MoCr (space group Fd-3m), (311) surface, 3.6 Å film by mBEEF (remark: doubtful: it includes the strain energy of another functional's geometry) => surface energy 3.04 J m-2
Sr2Zn3O5(010) slab (space group Immm), 4.2 Å film by vdW-DF3-opt1 => calculated lowest direct band-gap energy E_dir 1.915 eV
hexagonal zirconium monoxide(10-11) slab (space group P-62m), 10.4 Å film by DFT (r2SCAN) => average nearest-neighbor distance 2.134 Å, separation of the film's two opposite outermost atomic planes 9.592 Å, minimum interatomic distance 2.030 Å
Rh3Ni2CuAl6 (space group C2/m) by DFT (r2SCAN) => mean density of states in a window of roughly ±0.4 eV centred on E_F 0.432 states/eV per atom
Mg2Pt (space group I4/mcm), manganese atom occupying a magnesium lattice site, 1 in 16 by DFT (r2SCAN) => mean density of states in a window of roughly ±0.4 eV centred on E_F 0.298 states/eV per atom, degree of spin polarisation around E_F -4.70 %, total spin magnetic moment of the cell 4.483 μB, largest local spin magnetic moment μ_spin 4.306 μB
TaIrCu4 (space group F-43m) by MS-PBEl => enthalpy of formation -0.15 eV/atom
In3GaAl2N3AsP2 (space group P1) by hybrid DFT (HSE06) => mean density of states in a window of roughly ±0.4 eV centred on E_F 0.093 states/eV per atom
TaVO5 (space group P4/n), Mo substituting for Ta, 1 in 4 by DFT (r2SCAN) => total spin magnetic moment of the cell 1 μB, largest local spin magnetic moment μ_spin 0.366 μB
KCrO2 (space group P63/mmc), (11-20) surface, 7.6 Å film by HSEsol (remark: not the ground state) => CBM depth below vacuum 0.76 eV
Sr2CdO3 (space group Immm), neutral interstitial fluorine atom, 30-atom cell, from the pure elements by hybrid DFT (HSE06) => E_form -0.62 eV
MoPt2Si3 (space group Pmc21), Co substituting for Pt (10-fold site), 1 in 8 by DFT-PBEsol => substitution energy 0.48 eV
Zr2Ta4C5Si (space group Pm), neutral carbon vacancy (site 4 of 5), 24-atom cell by DFT (r2SCAN) => mean outward displacement of first-shell atoms from the defect site 0.040 Å, maximum change in position of a host atom 0.116 Å